Calculated properties

According to MS0, Cu substituting for Ni (site 2 of 3) in PtNi3Ge4 [Pm] (16.7% Cu) has a N(E) within ~0.4 eV of E$_{F}$ of 0.328 states/eV per atom.

At the rev-vdW-DF2 level, the point defect N$_\text{S}$ (site 2 of 3) in trigonal SnPtS$_{3}$Te [P3m1, #156] (1 of 12 replaced) shows a N(E) within ~0.4 eV of E$_{F}$ of 0.408 states/eV per atom.